Simulation summary

r2SCAN+D4 gives La2Bi2O4SeS in Pm a volume of 20.6 Å³/atom. SCAN gives LiAgRuH6 in P-6m2 (on the lattice of LiInRuH6) a density of states within about 0.2 eV of the Fermi level of 0.284 states/eV per atom. r2SCAN+D3(BJ) gives Hf2MoPt in Fm-3m a density of states within about 0.2 eV of the Fermi level of 0.319 states/eV per atom and a mean Fermi velocity of 4.334 10⁵ m/s. PBEsol predicts that RbGaGeCl6 in P312 has a mean electronic relative permittivity of 3.180 and a long-wavelength refractive index (mean over directions) of 1.783. rev-vdW-DF2 predicts that Hf2TiInC in P4/mmm has a density of states within about 0.2 eV of the Fermi level of 0.686 states/eV per atom. PBEsol predicts that SrAl2Bi2 in P63/mmc has a bulk modulus of 41 GPa. LDA gives Zn6HgSe3Te4 in R3m (on the lattice of Cd6HgSe3Te4) a calculated band gap of 0.00 eV. r2SCAN gives Nb8Ag in I4/mmm ((001) in-plane biaxial strain of -1%) a lattice constant a of 9.673 Å, a lattice constant c of 3.429 Å, a density of 8.811 g/cm³, a mean distance to the nearest neighbour of 2.826 Å, a shortest distance from Ag to its first shell of neighbours of 2.881 Å and a longest distance from Ag to its first shell of neighbours of 3.429 Å.